DFT results

crystal & case & method & remark & result \\
\hline
F_O in a-InGaZnO$_{4}$ (cooling rate 3 K/ps) & avg. over sites & r2SCAN meta-GGA & a learned potential made the glass; not checked against measurements & ΔE$_{rxn}$ of O vacancy filling (½F$_{2}$ reference, charge 0 → +1, E$_{F}$ = E$_{C}$, negative when favored) -4.73 eV; ΔE$_{rxn}$ of O vacancy filling (½F$_{2}$ reference, charge +2 → +1, E$_{F}$ = E$_{C}$, negative when favored) -4.62 eV \\
TiO$_{2}$ (amorphous) & reaction Ti-O + H2O → Ti-OH + H-O of one molecule with one Ti-O bond, a single typical 1.77 Å bond between the attacked Ti (bound to 6 O) and the leaving O (bound to 2 Ti, bond angle 155°) & transition-state theory on r2SCAN+rVV10 & not checked against measurements; a learned potential made the glass; other bonds change too; may be several orders of magnitude too high; the search is unsure in glasses with a metal; rough, as the saddle's unstable mode wasn't resolved; the attacked bond doesn't fully break; no tunnelling or back reaction & log10(r/s⁻¹) for the per-bond rate r at 25 °C and an equilibrium gas pressure of 1 bar -13.2 \\
gaseous RhH(NH2)Cl3 & - & ωB97M-V//ωB97X-D3(BJ) & the singlet is spin-contaminated, so the true gap may be twice this; a species has a lower, rearranged form & singlet–triplet gap (E$_{S}$ − E$_{T}$) 7.5 kJ mol⁻¹ \\
aluminum nitride & point defect $\mathrm{Cl_{N}}$, charge -1, spin 1/2, about Cs symmetry, nucleus: Cl with 4 Al at 2.10 to 2.36 Å, part of the defect, 2.31 Å from the atom with the most spin & r2SCAN on HSE06 geometries & the isotropic part lacks core polarization; in a test radical the isotropic part was over 25% off the all-electron value & a$_{iso}$(³⁵Cl) 4.04 MHz; anisotropic HFCC b for ³⁵Cl (A∥ = a$_{iso}$ + 2b) 6.21 MHz \\